Simulation summary

Crystal & Space group & System & Method & Result \\
\hline
IrSbAs & P21/c & temperature: 300 & Boltzmann equation in PET-MAD, on a structure that the potential relaxed and DFT didn't & coherence fraction κ$_C$/κ$_L$ at room temperature (MLIP, BTE) 1 %; relative weight of the four-phonon channel in the scattering of phonons that carry heat, from MLIP-based Boltzmann transport at room temperature 3 %; phonon MFP at 50% of cumulative κ$_L$ at room temperature from the Boltzmann transport equation with an MLIP 101.8 nm \\
SnInBaP$_2$ & P$\bar{3}$m1 & temperature: 300 & Boltzmann equation in PET-MAD, on a structure that the potential relaxed and DFT didn't & coherence fraction κ$_C$/κ$_L$ at room temperature (MLIP, BTE) 2 %; relative weight of the four-phonon channel in the scattering of phonons that carry heat, from MLIP-based Boltzmann transport at room temperature 13 %; phonon MFP at 50% of cumulative κ$_L$ at room temperature from the Boltzmann transport equation with an MLIP 37.2 nm \\
LiCdGaF6 & P-31c & temperature: 300 & Boltzmann equation in PET-MAD, on a structure that the potential relaxed and DFT didn't & coherence fraction κ$_C$/κ$_L$ at room temperature (MLIP, BTE) 27 %; relative weight of the four-phonon channel in the scattering of phonons that carry heat, from MLIP-based Boltzmann transport at room temperature 9 %; phonon MFP at 50% of cumulative κ$_L$ at room temperature from the Boltzmann transport equation with an MLIP 4.7 nm \\
TlPdCsAs$_2$ & Cmcm & temperature: 300 & Boltzmann equation in PET-OMAD, on a structure that the potential relaxed and DFT didn't & coherence fraction κ$_C$/κ$_L$ at room temperature (MLIP, BTE) 21 %; relative weight of the four-phonon channel in the scattering of phonons that carry heat, from MLIP-based Boltzmann transport at room temperature 23 %; phonon MFP at 50% of cumulative κ$_L$ at room temperature from the Boltzmann transport equation with an MLIP 5.6 nm \\
Mo$_2$ZnLi$_2$N$_4$ & R$\bar{3}$m & temperature: 300 & Boltzmann equation in PET-MAD, on a structure that the potential relaxed and DFT didn't & coherence fraction κ$_C$/κ$_L$ at room temperature (MLIP, BTE) 1 %; relative weight of the four-phonon channel in the scattering of phonons that carry heat, from MLIP-based Boltzmann transport at room temperature 10 %; phonon MFP at 50% of cumulative κ$_L$ at room temperature from the Boltzmann transport equation with an MLIP 23.8 nm; κ$_L$ along a at room temperature (MLIP, BTE) 30.46 W/m·K; κ$_{lat}$ along the b axis at room temperature from the phonon Boltzmann equation with a machine-learned potential 30.46 W/m·K; κ$_L$,c(300 K) from MLIP + phonon BTE 2.49 W/m·K \\
TiCu$_2$Tl$_2$Se$_4$ & P4$_2$/mcm & temperature: 300 & Boltzmann equation in PET-MAD, on a structure that the potential relaxed and DFT didn't & coherence fraction κ$_C$/κ$_L$ at room temperature (MLIP, BTE) 24 %; relative weight of the four-phonon channel in the scattering of phonons that carry heat, from MLIP-based Boltzmann transport at room temperature 25 %; phonon MFP at 50% of cumulative κ$_L$ at room temperature from the Boltzmann transport equation with an MLIP 2.0 nm \\
AlCo$_2$LuO$_6$ & Cmcm & temperature: 300 & Boltzmann equation in PET-MAD, on a structure that the potential relaxed and DFT didn't & coherence fraction κ$_C$/κ$_L$ at room temperature (MLIP, BTE) 2 %; relative weight of the four-phonon channel in the scattering of phonons that carry heat, from MLIP-based Boltzmann transport at room temperature 3 %; phonon MFP at 50% of cumulative κ$_L$ at room temperature from the Boltzmann transport equation with an MLIP 34.2 nm \\
LaPO4 & I41/amd & temperature: 300 & Boltzmann equation in PET-OMat, on a structure that the potential relaxed and DFT didn't & coherence fraction κ$_C$/κ$_L$ at room temperature (MLIP, BTE) 3 %; relative weight of the four-phonon channel in the scattering of phonons that carry heat, from MLIP-based Boltzmann transport at room temperature 7 %; phonon MFP at 50% of cumulative κ$_L$ at room temperature from the Boltzmann transport equation with an MLIP 36.6 nm \\
LuNaO$_2$ & R$\bar{3}$m & temperature: 300 & Boltzmann equation in PET-MAD, on a structure that the potential relaxed and DFT didn't & coherence fraction κ$_C$/κ$_L$ at room temperature (MLIP, BTE) 2 %; relative weight of the four-phonon channel in the scattering of phonons that carry heat, from MLIP-based Boltzmann transport at room temperature 9 %; phonon MFP at 50% of cumulative κ$_L$ at room temperature from the Boltzmann transport equation with an MLIP 31.7 nm \\
NaSbO$_3$ & Pnna & temperature: 300 & Boltzmann equation in PET-MAD, on a structure that the potential relaxed and DFT didn't & coherence fraction κ$_C$/κ$_L$ at room temperature (MLIP, BTE) 9 %; relative weight of the four-phonon channel in the scattering of phonons that carry heat, from MLIP-based Boltzmann transport at room temperature 10 %; phonon MFP at 50% of cumulative κ$_L$ at room temperature from the Boltzmann transport equation with an MLIP 23.5 nm \\
ReLiN$_2$ & P6$_3$/mmc & temperature: 300 & Boltzmann equation in PET-MAD, on a structure that the potential relaxed and DFT didn't & coherence fraction κ$_C$/κ$_L$ at room temperature (MLIP, BTE) 0.0 %; relative weight of the four-phonon channel in the scattering of phonons that carry heat, from MLIP-based Boltzmann transport at room temperature 9 %; phonon MFP at 50% of cumulative κ$_L$ at room temperature from the Boltzmann transport equation with an MLIP 64.9 nm \\
PbPoO$_3$ & P4$_1$ & temperature: 300 & Boltzmann equation in PET-MAD, on a structure that the potential relaxed and DFT didn't & coherence fraction κ$_C$/κ$_L$ at room temperature (MLIP, BTE) 36 %; relative weight of the four-phonon channel in the scattering of phonons that carry heat, from MLIP-based Boltzmann transport at room temperature 13 %; phonon MFP at 50% of cumulative κ$_L$ at room temperature from the Boltzmann transport equation with an MLIP 11.1 nm \\
CsTiReN4 & P63 & temperature: 300 & Boltzmann equation in PET-OMAD, on a structure that the potential relaxed and DFT didn't & coherence fraction κ$_C$/κ$_L$ at room temperature (MLIP, BTE) 18 %; relative weight of the four-phonon channel in the scattering of phonons that carry heat, from MLIP-based Boltzmann transport at room temperature 22 %; phonon MFP at 50% of cumulative κ$_L$ at room temperature from the Boltzmann transport equation with an MLIP 4.6 nm \\
Mo$_4$BiNa$_5$O$_{16}$ & I4$_1$/a & temperature: 300 & Boltzmann equation in PET-MAD, on a structure that the potential relaxed and DFT didn't & coherence fraction κ$_C$/κ$_L$ at room temperature (MLIP, BTE) 45 %; relative weight of the four-phonon channel in the scattering of phonons that carry heat, from MLIP-based Boltzmann transport at room temperature 10 %; phonon MFP at 50% of cumulative κ$_L$ at room temperature from the Boltzmann transport equation with an MLIP 13.4 nm \\
PbBa$_3$S & Pnma & temperature: 300 & Boltzmann equation in PET-MAD, on a structure that the potential relaxed and DFT didn't & coherence fraction κ$_C$/κ$_L$ at room temperature (MLIP, BTE) 13 %; relative weight of the four-phonon channel in the scattering of phonons that carry heat, from MLIP-based Boltzmann transport at room temperature 17 %; phonon MFP at 50% of cumulative κ$_L$ at room temperature from the Boltzmann transport equation with an MLIP 13.3 nm \\
In$_2$HgS$_4$ & Fd$\bar{3}$m & temperature: 300 & Boltzmann equation in PET-MAD, on a structure that the potential relaxed and DFT didn't & coherence fraction κ$_C$/κ$_L$ at room temperature (MLIP, BTE) 22 %; relative weight of the four-phonon channel in the scattering of phonons that carry heat, from MLIP-based Boltzmann transport at room temperature 9 %; phonon MFP at 50% of cumulative κ$_L$ at room temperature from the Boltzmann transport equation with an MLIP 4.2 nm \\
HgSrCs$_2$Sb$_2$ & Pmc2$_1$ & temperature: 300 & Boltzmann equation in PET-OMAD, on a structure that the potential relaxed and DFT didn't & coherence fraction κ$_C$/κ$_L$ at room temperature (MLIP, BTE) 33 %; relative weight of the four-phonon channel in the scattering of phonons that carry heat, from MLIP-based Boltzmann transport at room temperature 14 %; phonon MFP at 50% of cumulative κ$_L$ at room temperature from the Boltzmann transport equation with an MLIP 6.4 nm \\
BeHgF$_4$ & I4$_1$/a & temperature: 300 & Boltzmann equation in PET-MAD, on a structure that the potential relaxed and DFT didn't & coherence fraction κ$_C$/κ$_L$ at room temperature (MLIP, BTE) 16 %; relative weight of the four-phonon channel in the scattering of phonons that carry heat, from MLIP-based Boltzmann transport at room temperature 12 %; phonon MFP at 50% of cumulative κ$_L$ at room temperature from the Boltzmann transport equation with an MLIP 6.4 nm \\
CuRbTeO$_3$ & P2$_1$/m & temperature: 300 & Boltzmann equation in PET-MAD, on a structure that the potential relaxed and DFT didn't & coherence fraction κ$_C$/κ$_L$ at room temperature (MLIP, BTE) 25 %; relative weight of the four-phonon channel in the scattering of phonons that carry heat, from MLIP-based Boltzmann transport at room temperature 23 %; phonon MFP at 50% of cumulative κ$_L$ at room temperature from the Boltzmann transport equation with an MLIP 3.2 nm \\
RhBO$_3$ & R$\bar{3}$c & temperature: 300 & Boltzmann equation in PET-MAD, on a structure that the potential relaxed and DFT didn't & coherence fraction κ$_C$/κ$_L$ at room temperature (MLIP, BTE) 1 %; relative weight of the four-phonon channel in the scattering of phonons that carry heat, from MLIP-based Boltzmann transport at room temperature 3 %; phonon MFP at 50% of cumulative κ$_L$ at room temperature from the Boltzmann transport equation with an MLIP 127.8 nm \\
orthorhombic BaO$_2$Pt & Cmcm & temperature: 300 & Boltzmann equation in PET-MAD, on a structure that the potential relaxed and DFT didn't & coherence fraction κ$_C$/κ$_L$ at room temperature (MLIP, BTE) 4 %; relative weight of the four-phonon channel in the scattering of phonons that carry heat, from MLIP-based Boltzmann transport at room temperature 10 %; phonon MFP at 50% of cumulative κ$_L$ at room temperature from the Boltzmann transport equation with an MLIP 12.4 nm \\
CaMg2As2 & P-3m1 & temperature: 300, grain: 50 & Boltzmann equation in PET-MAD, on a structure that the potential relaxed and DFT didn't & coherence fraction κ$_C$/κ$_L$ at room temperature (MLIP, BTE) 1 %; relative weight of the four-phonon channel in the scattering of phonons that carry heat, from MLIP-based Boltzmann transport at room temperature 9 %; phonon MFP at 50% of cumulative κ$_L$ at room temperature from the Boltzmann transport equation with an MLIP 26.6 nm; mean phonon thermal conductivity κ$_{ph}$ at room temperature and 50 nm grain size from the Boltzmann transport equation with a machine-learned interatomic potential 3.82 W/m·K \\
RhInO$_3$ & R3c & temperature: 300 & Boltzmann equation in PET-OMAD, on a structure that the potential relaxed and DFT didn't & coherence fraction κ$_C$/κ$_L$ at room temperature (MLIP, BTE) 1 %; relative weight of the four-phonon channel in the scattering of phonons that carry heat, from MLIP-based Boltzmann transport at room temperature 4 %; phonon MFP at 50% of cumulative κ$_L$ at room temperature from the Boltzmann transport equation with an MLIP 68.3 nm \\
RbLa2PaO6 & P-3m1 & temperature: 300 & Boltzmann equation in PET-MAD, on a structure that the potential relaxed and DFT didn't & coherence fraction κ$_C$/κ$_L$ at room temperature (MLIP, BTE) 12 %; relative weight of the four-phonon channel in the scattering of phonons that carry heat, from MLIP-based Boltzmann transport at room temperature 13 %; phonon MFP at 50% of cumulative κ$_L$ at room temperature from the Boltzmann transport equation with an MLIP 9.9 nm \\
CaAl2Se4 & Cccm & temperature: 300, grain: 50 & Boltzmann equation in PET-MAD, on a structure that the potential relaxed and DFT didn't & coherence fraction κ$_C$/κ$_L$ at room temperature (MLIP, BTE) 12 %; relative weight of the four-phonon channel in the scattering of phonons that carry heat, from MLIP-based Boltzmann transport at room temperature 13 %; phonon MFP at 50% of cumulative κ$_L$ at room temperature from the Boltzmann transport equation with an MLIP 7.5 nm; mean phonon thermal conductivity κ$_{ph}$ at room temperature and 50 nm grain size from the Boltzmann transport equation with a machine-learned interatomic potential 1.32 W/m·K \\
clinocervantite (SbO$_2$) & - & temperature: 300 & Boltzmann equation in PET-MAD, on a structure that the potential relaxed and DFT didn't & coherence fraction κ$_C$/κ$_L$ at room temperature (MLIP, BTE) 3 %; relative weight of the four-phonon channel in the scattering of phonons that carry heat, from MLIP-based Boltzmann transport at room temperature 6 %; phonon MFP at 50% of cumulative κ$_L$ at room temperature from the Boltzmann transport equation with an MLIP 42.1 nm \\
SrAl2GeO6 & C2/m & temperature: 300 & Boltzmann equation in PET-MAD, on a structure that the potential relaxed and DFT didn't & coherence fraction κ$_C$/κ$_L$ at room temperature (MLIP, BTE) 3 %; relative weight of the four-phonon channel in the scattering of phonons that carry heat, from MLIP-based Boltzmann transport at room temperature 3 %; phonon MFP at 50% of cumulative κ$_L$ at room temperature from the Boltzmann transport equation with an MLIP 22.1 nm \\
Ag$_3$KO$_2$ & Ima2 & temperature: 300 & Boltzmann equation in PET-MAD, on a structure that the potential relaxed and DFT didn't & coherence fraction κ$_C$/κ$_L$ at room temperature (MLIP, BTE) 14 %; relative weight of the four-phonon channel in the scattering of phonons that carry heat, from MLIP-based Boltzmann transport at room temperature 21 %; phonon MFP at 50% of cumulative κ$_L$ at room temperature from the Boltzmann transport equation with an MLIP 6.1 nm \\
Rb2ThO3 & C2/m & temperature: 300 & Boltzmann equation in PET-OMat, on a structure that the potential relaxed and DFT didn't & coherence fraction κ$_C$/κ$_L$ at room temperature (MLIP, BTE) 19 %; relative weight of the four-phonon channel in the scattering of phonons that carry heat, from MLIP-based Boltzmann transport at room temperature 14 %; phonon MFP at 50% of cumulative κ$_L$ at room temperature from the Boltzmann transport equation with an MLIP 4.2 nm \\
P$_2$S & Imm2 & temperature: 300 & Boltzmann equation in PET-MAD, on a structure that the potential relaxed and DFT didn't & coherence fraction κ$_C$/κ$_L$ at room temperature (MLIP, BTE) 2 %; relative weight of the four-phonon channel in the scattering of phonons that carry heat, from MLIP-based Boltzmann transport at room temperature 10 %; phonon MFP at 50% of cumulative κ$_L$ at room temperature from the Boltzmann transport equation with an MLIP 57.0 nm \\
HgAs$_2$O$_6$ & P$\bar{3}$1m & temperature: 300 & Boltzmann equation in PET-MAD, on a structure that the potential relaxed and DFT didn't & coherence fraction κ$_C$/κ$_L$ at room temperature (MLIP, BTE) 4 %; relative weight of the four-phonon channel in the scattering of phonons that carry heat, from MLIP-based Boltzmann transport at room temperature 6 %; phonon MFP at 50% of cumulative κ$_L$ at room temperature from the Boltzmann transport equation with an MLIP 11.2 nm \\
Ga$_4$SrAs$_4$ & P$\bar{3}$m1 & temperature: 300, grain: 50 & Boltzmann equation in PET-MAD, on a structure that the potential relaxed and DFT didn't & coherence fraction κ$_C$/κ$_L$ at room temperature (MLIP, BTE) 1 %; relative weight of the four-phonon channel in the scattering of phonons that carry heat, from MLIP-based Boltzmann transport at room temperature 7 %; phonon MFP at 50% of cumulative κ$_L$ at room temperature from the Boltzmann transport equation with an MLIP 46.8 nm; κ$_L$ along a at room temperature (MLIP, BTE) 11.63 W/m·K; κ$_{lat}$ along the b axis at room temperature from the phonon Boltzmann equation with a machine-learned potential 11.63 W/m·K; κ$_L$,c(300 K) from MLIP + phonon BTE 8.44 W/m·K \\